Calculated properties

When a surface Zn atom (bonded to 4 O; 1.7 Å below the adsorbate-free surface's top heavy atom) beside intact adsorbed SiH3(NiPr2) on clean amorphous InGaZnO4 (adsorption density 0.86 nm⁻²) is calculated with r²SCAN+rVV10 (remark: one small patch, and a learned potential made the glass; partly dissociated, with a bond stretched by over 18%; at best metastable, as a reacted form is lower; a bond of the surface opens), the minimum Zn–O bond length is 1.92 Å and the max. Zn-O bond distance is 2.10 Å.